Computed values

RPBE//r²SCAN+rVV10 gives a neutral Ga atom on In's site in clean InAs(111)B-2×2 (1.92 nm² cell) (remark: r2SCAN+rVV10 missed its lab check) a segregation energy from the 6th to the 2nd atomic layer, negative if favorable of -0.15 eV and a segregation energy from layer 6 to layer 4, negative if favorable of 0.06 eV.

RPBE//r²SCAN+rVV10 predicts that a neutral S atom on N's site in clean In-adatom InN(0001)-(2×2) surface (1.30 nm² cell) (remark: r2SCAN+rVV10 missed its lab check; the polar slab has an unscreened field) has a segregation energy from the 6th to the 2nd atomic layer, negative if favorable of -1.04 eV and a segregation energy from layer 6 to layer 4, negative if favorable of -0.23 eV.

RPBE//r²SCAN+rVV10 predicts that a neutral Si atom on As's site in AlAs(110) clean surface (1.36 nm² cell) (remark: r2SCAN+rVV10 missed its lab check; includes a rearrangement of the surface) has a segregation energy from the 6th to the 2nd atomic layer, negative if favorable of -0.11 eV.